Computed values

- Ca2IrZn6 [P-3m1, no. 164], (0001) slab, 11.9 Å film: LDA (remark: doubtful: it includes the strain energy of another functional's geometry) surface energy 1.45 J/m²
- Ag8Al [I4/mmm], (100) surface, 4.3 Å film: r2SCAN surface energy 1.08 J/m²
- beta-PtO2, (100) slab, 8.9 Å film: HISS (remark: doubtful: it includes the strain energy of another functional's geometry) surface energy 2.53 J/m²
- In5As4Sb [Imm2, no. 44], (100) slab, 4.4 Å film: PET-OMAD-S (machine-learned potential) surface energy 0.43 J/m²
- Ti4VGa5 [P4/mmm], (110) surface, 5.8 Å film: r2SCAN (remark: doubtful: the cells may be in different spin or electronic states, so their differences needn't come from the stated change) surface energy 1.48 J/m²
- TiCuGeSi [P4/nmm, no. 129], (100) slab, 10.8 Å film: LDA (remark: doubtful: it includes the strain energy of another functional's geometry) surface energy 2.20 J/m²
- Ir2Si [Pnma], (100) surface, 7.9 Å film: PBEsol surface energy 2.68 J/m²
- Rb2PdP2 [Cmcm, no. 63], (100) slab, 13.0 Å film: MS0 (remark: doubtful: it includes the strain energy of another functional's geometry) surface energy 0.35 J/m²
- CaYRh4Sn2 [P-6m2], (11-20) surface, 11.1 Å film: PBEsol surface energy 1.40 J/m²
- Ti2CuAl [P21/m, no. 11], (001) slab, 15.0 Å film: PBEsol surface energy 2.55 J/m²
- PdNi3 [R-3m, no. 166], (10-10) slab, 5.9 Å film: r2SCAN surface energy 1.95 J/m²
- Ba2Zn2PAsO [Cm, no. 8], (010) slab, 8.1 Å film: PBEsol surface energy 0.84 J/m²
- Ti3AuAl2 [P4/mmm, no. 123], (110) slab, 8.0 Å film: r²SCAN+SOC surface energy 1.80 J/m²
- SrLa2 [P-3m1], (10-11) surface, 18.6 Å film: vdW-DF-C09 surface energy 0.95 J/m²
- Cd4S3Te [Cm, no. 8], (010) slab, 10.6 Å film: r²SCAN+rVV10 surface energy 0.42 J/m²
- Ag2GaAl4 [R-3m, no. 166], (11-20) slab, 6.0 Å film: MS-PBEl (remark: doubtful: it includes the strain energy of another functional's geometry) surface energy 0.87 J/m²
- YbPdPb [P-62m, no. 189], (10-10) slab, 13.5 Å film: HSE06 (remark: doubtful: it includes the strain energy of another functional's geometry) surface energy 0.85 J/m²
- AuBi [Fm-3m, no. 225], (110) slab, 18.6 Å film: SevenNet-l3i5 (machine-learned potential) surface energy 0.53 J/m²
- beta-SrHN, (010) slab, 5.8 Å film: LDA (remark: doubtful: it includes the strain energy of another functional's geometry) surface energy 1.11 J/m²
- BaPt2Zn2 [I4/mmm, no. 139], (100) slab, 4.3 Å film: AM05 (remark: doubtful: it includes the strain energy of another functional's geometry) surface energy 1.18 J/m²
- YScN2 [I41/amd, no. 141], (110) slab, 9.9 Å film: LDA (remark: doubtful: it includes the strain energy of another functional's geometry) surface energy 2.38 J/m²
- Ru3RhPt2 [P3m1], (11-20) surface, 8.1 Å film: r²SCAN+D3(BJ) surface energy 3.44 J/m²
- UOS [P4/nmm, no. 129], (100) slab, 7.5 Å film: MACE-MPA-0 (machine-learned potential) surface energy 0.88 J/m²
- PtAu2 [P-3m1, no. 164], (10-10) slab, 12.2 Å film: r2SCAN surface energy 1.22 J/m²
- TaNbMoCr [F-43m, no. 216], (110) slab, 4.4 Å film: PBEsol surface energy 2.88 J/m²
- trirutile ZnTa2O6, (001) slab, 9.2 Å film: HSE06 surface energy 1.80 J/m²
- La3Au2Si4 [C2/m, no. 12], (001) slab, 8.3 Å film: LDA (remark: doubtful: it includes the strain energy of another functional's geometry) surface energy 1.29 J/m²
- Rb4GaI5 [I4, no. 79], (100) slab, 5.6 Å film: r2SCAN surface energy 0.13 J/m²
- Pb5SSe2Te2 [C2/m, no. 12], (010) slab, 8.8 Å film: HSE06 (remark: doubtful: it includes the strain energy of another functional's geometry) surface energy 0.22 J/m²
- Hf3Au5 [P4/mmm], (110) surface, 12.4 Å film: LDA (remark: doubtful: it includes the strain energy of another functional's geometry) surface energy 1.91 J/m²
- Mn5Fe2Ni3 [Cmmm, no. 65], (110) slab, 6.9 Å film: PBEsol (remark: doubtful) surface energy 2.56 J/m²
- Pb3Sn2Se5 [Immm], (001) surface, 10.7 Å film: HSE06 surface energy 0.43 J/m²